Simulation summary

formula  case  method  remark  result
N substituting for O near the a-Al2O3/a-InGaZnO4 interface  0.2 Å into the a-InGaZnO4 from interface 1  HISS  one site in one model; one charge is only metastable; the glass itself may hold the carrier; includes a wider rearrangement of the stack; an unsure charge correction; its depth differs with its charge; the same calculation in HSE06 missed its lab check  transition level above valence band of amorphous InGaZnO4 (+6/+5) -0.53 eV
an O vacancy with added N near the interface of amorphous SiO2 on amorphous InGaZnO4 (model 2)  0.5 Å into the amorphous SiO2 from interface 2  hybrid DFT (HSE06)  one site in one model; includes a wider rearrangement of the stack; this method missed its lab check  transition level above valence band of amorphous InGaZnO4 (+3/+2) 1.23 eV